Q: What does rigid-ion Morse (force field) give for orthorhombic SnGeO₄ in No. 47 (ε = +4.5% along [100], all other strain components zero)?
A: The strain-induced change in total energy is 28.54 meV per atom and the σ (uniaxial, tension positive) is 17.97 GPa.

Q: What does PET-OMat-S (machine-learned potential) give for CaMg2Sb2 in P-3m1 (+2% biaxial strain in the (0001) plane)?
A: The strain-induced change in total energy is 6.318 meV per atom and the mean biaxial stress (tension positive) is 1.693 GPa.